Calculated properties

With WC, we obtain for tetragonal sodium cuprate(III) (P4/mmm) an electronic DOS in a window of about ±0.2 eV centered on the Fermi energy of 0.870 states/eV per atom and a Fermi velocity averaged over the Fermi surface of 2.557 10⁵ m/s.
Calculations on trigonal ordered GeSSe0.5Te0.5 (P3m1) with DFT-LDA yield an electronic DOS in a window of about ±0.2 eV centered on the Fermi energy of 0.456 states/eV per atom.
With r2SCAN meta-GGA, we obtain for Hg2SnSe2Te (P3m1) (at 1.5 GPa) (remark: doubtful) an electronic DOS in a window of about ±0.2 eV centered on the Fermi energy of 0.211 states/eV per atom.
With r2SCAN meta-GGA, we obtain for rhombohedral VNbSiN (R3m) (under 1.5 GPa) an electronic DOS in a window of about ±0.2 eV centered on the Fermi energy of 0.899 states/eV per atom and a Fermi velocity averaged over the Fermi surface of 3.070 10⁵ m/s.
Calculations on monoclinic ordered Zr0.5Ti0.5Si (P2/m) (in the ZrTiGe2 lattice) with GGA-PBEsol yield an electronic DOS in a window of about ±0.2 eV centered on the Fermi energy of 0.610 states/eV per atom, an isotropically averaged Drude plasma energy of 3.810 eV and an orientationally averaged ρλ figure of merit of 15.06 10⁻¹⁶ Ω m².
Calculations on tetragonal EuPdPtAs2 (P4/nmm) ((001) plane strained biaxially by -3%) with GGA-PBE (remark: doubtful: the k-mesh, or the interpolation on it, may be too coarse) yield an electronic DOS in a window of about ±0.2 eV centered on the Fermi energy of 0.938 states/eV per atom and a spin polarization near EF of 59.69 %.
Calculations on NaCl-type lutetium monosulfide with GGA-PBEsol yield an electronic DOS in a window of about ±0.2 eV centered on the Fermi energy of 0.407 states/eV per atom and a Fermi velocity averaged over the Fermi surface of 9.477 10⁵ m/s.
With PW91, we obtain for NiCu (Pmmn) (+1.5% biaxial strain in the (001) plane) an electronic DOS in a window of about ±0.2 eV centered on the Fermi energy of 0.958 states/eV per atom and a Fermi velocity averaged over the Fermi surface of 2.339 10⁵ m/s.